First-principles data

Compound, Space group, Functional, Result
tetragonal MgVCu4Al2, P4/mmm, DFT (r2SCAN), magnetic moment 0.0 μ_B/atom
orthorhombic InSe2, Cmcm, DFT (r2SCAN), Im ε_inter at ħω = 3 eV 12; Im ε_inter at ħω = 5 eV 9.1
monoclinic Cu2Ag5Au5, C2/m, DFT (r2SCAN), Im ε_inter at ħω = 0.5 eV 101; Im ε_inter at ħω = 0.75 eV 29; Im ε_inter at ħω = 1 eV 12; Im ε_inter at ħω = 1.25 eV 5.8; Im ε_inter at ħω = 1.5 eV 3.3; Im ε_inter at ħω = 2 eV 2.3
orthorhombic LiMnPO4, Pnma, r2SCAN+U shifted to the HSE06 gap, direct absorption edge (α = 1 μm⁻¹) 6.15 eV; calculated absorption onset energy minus bandgap 0.80 eV; direct absorption edge (α = 10 μm⁻¹) 7.42 eV; 589 nm absorption coefficient due to k-conserving transitions 0.00 per μm; theoretical maximum power conversion efficiency of a 0.5 μm thick solar cell from direct absorption 0.0 %
WCo2Ni, P4/mmm, DFT (r2SCAN), Im ε_inter at ħω = 3 eV 28; Im ε_inter at ħω = 5 eV 7.8
tetragonal La2NiIr3As4, P-4m2, DFT (r2SCAN), average volume per atom 19 Å³/atom
triclinic MnGa2Se3S, P1, DFT (r2SCAN), S quadrupolar coupling magnitude 16.8 MHz; highest S NQR frequency 9.11 MHz
Ge2Nb2O7, P21, DFT (r2SCAN), mh* (∥ b) 2.2 m₀; hole effective mass perpendicular to the bc plane 2.9 m₀; c-axis hole effective mass 13 m₀